Simulation summary

According to PET-MAD-S 1.6 (machine-learned potential), rhombohedral CuBiSe₂ (space group R3m) has a volume of 27.2 Å³ per atom.

According to PBE, tetragonal Sr₂CoMnO₅ (space group P4/mmm) (uniaxially strained by -1.2% along [001]) has a volume of 12.5 Å³ per atom.